With DFT-LDA, we obtain for HfZn3Ga3 (R-3m) (remark: doubtful: it includes the strain energy of another functional's geometry) an energy of formation of -0.18 eV/atom. Calculations on Li3MnPt4Sn4 (P-43m) with r²SCAN+rVV10 (remark: not the ground state) yield an energy of formation of -0.56 eV/atom. Calculations on Hg2ZnSTe2 (P3m1) with GGA-PBEsol yield an energy of formation of -0.27 eV/atom. With r²SCAN, we obtain for orthorhombic Ti2TaSi6 (C222, orthorhombic) an energy of formation of -0.52 eV/atom. With r²SCAN, we obtain for orthorhombic Ti6V6CrCu2 (Fmmm, orthorhombic) an energy of formation of 0.01 eV/atom. With MACE-MPA-0 (machine-learned potential), we obtain for tetragonal La4Sb3Bi (I4/mmm, tetragonal) an energy of formation of -1.23 eV/atom. Calculations on rhombohedral GaScO3 (R3c, rhombohedral) with HSE yield an energy of formation of -2.83 eV/atom. Calculations on rhombohedral Ti2Se3 (R-3, rhombohedral) with PET-MAD-S 1.6 (machine-learned potential) yield an energy of formation of -1.37 eV/atom. With HSE, we obtain for monoclinic AgCd2GaSe4 (Cm, monoclinic) an energy of formation of -0.62 eV/atom. Calculations on Rh10SiGe5 (Pm) with GGA-PBEsol yield an energy of formation of -0.55 eV/atom. With HSE06+D3(BJ), we obtain for Ga4Se3S (Cm) an energy of formation of -0.71 eV/atom. Calculations on RbSrCl2Br (P4/mbm) with HSE yield an energy of formation of -2.34 eV/atom. With r²SCAN+SOC, we obtain for HfZrMoSi2 (Cmmm) an energy of formation of -0.83 eV/atom. Calculations on orthorhombic VNbO4 (Cmm2, orthorhombic) with r²SCAN yield an energy of formation of -2.78 eV/atom. With GGA-PBEsol, we obtain for hexagonal ZrTaSi (P-62m, hexagonal) an energy of formation of -0.70 eV/atom. With SOGGA, we obtain for Pd2Au5AgHg (Cm) an energy of formation of -0.08 eV/atom. Calculations on WReS4 (P-1) with r²SCAN (remark: doubtful: it includes the strain energy of another functional's geometry) yield an energy of formation of -0.70 eV/atom. With r²SCAN, we obtain for tetragonal Ca4PS2Cl (I4/mmm, tetragonal) an energy of formation of -2.19 eV/atom. With HSE, we obtain for tetragonal TiCo2Ni3Al4 (P4mm, tetragonal) an energy of formation of -0.53 eV/atom. With r²SCAN+D3(BJ), we obtain for a 2D slab of monoclinic V2MoS6 (C2/m, monoclinic) (1 layer) an energy of formation of -0.90 eV/atom. Calculations on CdHgZn2Te4 (Pm) with PET-MAD-S 1.6 (machine-learned potential) yield an energy of formation of -0.47 eV/atom. With r²SCAN, we obtain for orthorhombic Yb2CoNi3Si4 (C222, orthorhombic) (remark: doubtful) an energy of formation of -0.73 eV/atom. Calculations on tetragonal La3V2N6 (I4/mmm, tetragonal) with HSE (remark: doubtful: it includes the strain energy of another functional's geometry) yield an energy of formation of -1.39 eV/atom. Calculations on cubic ordered Ba0.75Sr0.25Po (Pm-3m, cubic) with PBEsol+D3 yield an energy of formation of -1.61 eV/atom.